Computed values

When tetragonal magnesium nickel antimonide MgNi₉Sb₂ (space group P4/mmm) is calculated with r²SCAN, the quadrupole coupling size (Sb) is 27.9 MHz and the highest NQR line (Sb) is 8.38 MHz.

When KCaMnBr5 (space group C2/c) is calculated with r2SCAN+U+rVV10, the quadrupole coupling size (Ca) is 2.28 MHz, the highest NQR line (Ca) is 0.487 MHz, the field gradient Vzz (Mn) is -1.47 ×10²¹ V/m², the field gradient's asymmetry (Mn) is 0.93, the quadrupole coupling size (Mn) is 11.7 MHz and the highest NQR line (Mn) is 3.13 MHz.

We ran r²SCAN on monoclinic barium vanadium oxide BaV₂O₆ (space group C2/m) and found that its quadrupole coupling size (V) is 5.85 MHz and its highest NQR line (V) is 1.22 MHz.

We ran r2SCAN+rVV10 on La2Sc2CBi2 (space group I4/mmm) and found that its quadrupole coupling size (Sc) is 55.2 MHz, its highest NQR line (Sc) is 11.8 MHz, its field gradient Vzz (C) is 0.67 ×10²¹ V/m², its field gradient's asymmetry (C) is 0.00, its field gradient Vzz (Bi) is 8.24 ×10²¹ V/m² and its field gradient's asymmetry (Bi) is 0.00.

When Ba3InBi3 (space group P63/m) is calculated with r2SCAN+rVV10, the quadrupole coupling size (In) is 471 MHz, the highest NQR line (In) is 78.6 MHz, the field gradient Vzz (Bi) is 63.3 ×10²¹ V/m², the field gradient's asymmetry (Bi) is 0.37, the quadrupole coupling size (Bi) is 645 MHz and the highest NQR line (Bi) is 106 MHz.

When CaAlGe (space group Pnma) is calculated with r²SCAN, the quadrupole coupling size (Al) is 3.09 MHz, the highest NQR line (Al) is 0.894 MHz, the field gradient Vzz (Ge) is 8.01 ×10²¹ V/m², the field gradient's asymmetry (Ge) is 0.21, the quadrupole coupling size (Ge) is 37.9 MHz and the highest NQR line (Ge) is 6.30 MHz.

When tetragonal potassium cerium titanium oxide KCeTiO₄ (space group P4/nmm) is calculated with r2SCAN+U, the quadrupole coupling size (Ti) is 6.65 MHz and the highest NQR line (Ti) is 1.42 MHz.

When monoclinic Ag-Zn-Ga-Al compound Ag₃ZnGaAl (space group P2₁/m) is calculated with r²SCAN, the quadrupole coupling size (Ga) is 19.5 MHz, the highest NQR line (Ga) is 10.4 MHz, the field gradient Vzz (Al) is -0.49 ×10²¹ V/m², the field gradient's asymmetry (Al) is 0.13, the quadrupole coupling size (Al) is 1.75 MHz and the highest NQR line (Al) is 0.523 MHz.

When orthorhombic Sc-Mg-In compound ScMg₂In₄ (space group Cmmm) is calculated with r²SCAN, the quadrupole coupling size (Mg) is 1.81 MHz and the highest NQR line (Mg) is 0.540 MHz.

We ran r2SCAN+U on 6H-A Ba₃NiSb₂O₉ and found that its quadrupole coupling size (Sb) is 18.2 MHz and its highest NQR line (Sb) is 5.44 MHz.

We ran r²SCAN on MnFeCoGa (space group Pmmm) and found that its quadrupole coupling size (Ga) is 3.25 MHz and its highest NQR line (Ga) is 1.78 MHz.

We ran r2SCAN+rVV10 on orthorhombic PbCdOF₂ (space group Cmcm) and found that its quadrupole coupling size (O) is 1.06 MHz, its highest NQR line (O) is 0.301 MHz, its field gradient Vzz (F) is -1.60 ×10²¹ V/m² and its field gradient's asymmetry (F) is 0.41.

When SrCa2TeO6 (space group P21/c) is calculated with r²SCAN, the quadrupole coupling size (Ca) is 3.16 MHz, the highest NQR line (Ca) is 0.623 MHz, the field gradient Vzz (Te) is -2.29 ×10²¹ V/m² and the field gradient's asymmetry (Te) is 0.81.

We ran r²SCAN on rhombohedral Ba-Sr-Ca compound Ba₆Sr₁₂Ca (space group R3̄) and found that its quadrupole coupling size (Ca) is 0.646 MHz and its highest NQR line (Ca) is 0.139 MHz.

When monoclinic cesium rubidium copper selenide CsRbCu₂Se₂ (space group P2₁/m) is calculated with r2SCAN+rVV10, the quadrupole coupling size (Rb) is 10.1 MHz, the highest NQR line (Rb) is 5.03 MHz, the field gradient Vzz (Cu) is -8.36 ×10²¹ V/m², the field gradient's asymmetry (Cu) is 0.11, the quadrupole coupling size (Cu) is 44.5 MHz and the highest NQR line (Cu) is 22.3 MHz.

When hexagonal HfZrGeC (space group P6̄m2) is calculated with r²SCAN, the quadrupole coupling size (Zr) is 4.51 MHz, the highest NQR line (Zr) is 1.35 MHz, the field gradient Vzz (C) is 0.14 ×10²¹ V/m² and the field gradient's asymmetry (C) is 0.00.

When orthorhombic La-Pt-Cu compound La₂Pt₂Cu (space group Immm) is calculated with r²SCAN, the quadrupole coupling size (Cu) is 40.2 MHz and the highest NQR line (Cu) is 21.6 MHz.

When monoclinic manganese technetium chloride MnTcCl₆ (space group C2) is calculated with r2SCAN+U+rVV10, the quadrupole coupling size (Tc) is 1.93 MHz and the highest NQR line (Tc) is 0.316 MHz.

When rhombohedral cobalt gallium germanide Co₄Ga₃Ge (space group R3) is calculated with r²SCAN, the quadrupole coupling size (Ge) is 39.5 MHz and the highest NQR line (Ge) is 6.58 MHz.

We ran r2SCAN+rVV10 on trigonal potassium cerium mercury chloride KCeHgCl₆ (space group P3̄1c) and found that its quadrupole coupling size (Cl) is 13.7 MHz and its highest NQR line (Cl) is 7.35 MHz.

When cubic Ba₂NiTeO₆ (space group Fm3̄m) is calculated with r2SCAN+U, the quadrupole coupling size (Ni) is 0.472 MHz, the highest NQR line (Ni) is 0.236 MHz, the field gradient Vzz (Te) is 0.136 ×10²¹ V/m², the field gradient's asymmetry (Te) is 0.00, the field gradient Vzz (O) is 13.5 ×10²¹ V/m² and the field gradient's asymmetry (O) is 0.00.

We ran r²SCAN on tetragonal Mg-Cr-Rh compound MgCrRh₆ (space group P4/mmm) and found that its quadrupole coupling size (Cr) is 2.35 MHz and its highest NQR line (Cr) is 1.18 MHz.

When Pd4CuGa (space group Cmmm) is calculated with r²SCAN, the quadrupole coupling size (Ga) is 5.13 MHz and the highest NQR line (Ga) is 2.57 MHz.

When orthorhombic Ni-Cu compound Ni₂Cu (space group Immm) is calculated with r²SCAN, the quadrupole coupling size (Cu) is 0.524 MHz and the highest NQR line (Cu) is 0.294 MHz.

When tetragonal Pd-Au-Ga compound Pd₂AuGa₂ (space group P4/mbm) is calculated with r²SCAN, the quadrupole coupling size (Ga) is 14.1 MHz and the highest NQR line (Ga) is 7.27 MHz.

When orthorhombic RaAtBr (space group Pnma) is calculated with r2SCAN+rVV10, the quadrupole coupling size (Br) is 21.2 MHz and the highest NQR line (Br) is 10.6 MHz.

We ran r2SCAN+rVV10 on orthorhombic cesium manganese vanadium selenide Cs₂MnVSe₄ (space group Fddd) and found that its quadrupole coupling size (Mn) is 26.6 MHz, its highest NQR line (Mn) is 7.96 MHz, its field gradient Vzz (V) is -6.93 ×10²¹ V/m², its field gradient's asymmetry (V) is 0.02, its quadrupole coupling size (V) is 8.71 MHz and its highest NQR line (V) is 1.87 MHz.

When trigonal KNaTeBr₆ (space group P312) is calculated with r2SCAN+rVV10, the quadrupole coupling size (Br) is 292 MHz and the highest NQR line (Br) is 146 MHz.

We ran r²SCAN on tetragonal calcium iridium boride CaIr₄B₄ (space group P4₂/n) and found that its quadrupole coupling size (B) is 1.50 MHz and its highest NQR line (B) is 0.795 MHz.

When Rb2BaU2S7 (space group I4/mmm) is calculated with r2SCAN+rVV10, the quadrupole coupling size (Ba) is 2.54 MHz and the highest NQR line (Ba) is 1.27 MHz.

We ran r2SCAN+rVV10 on monoclinic C₁₀H₁₈N₂NiO₈ (space group P2₁/c) and found that its quadrupole coupling size (Ni) is 9.14 MHz and its highest NQR line (Ni) is 4.58 MHz.

We ran r²SCAN on Ti6Ta2Mo (space group P-3) and found that its quadrupole coupling size (Ta) is 916 MHz, its highest NQR line (Ta) is 196 MHz, its field gradient Vzz (Mo) is -3.78 ×10²¹ V/m², its field gradient's asymmetry (Mo) is 0.00, its quadrupole coupling size (Mo) is 2.01 MHz and its highest NQR line (Mo) is 0.604 MHz.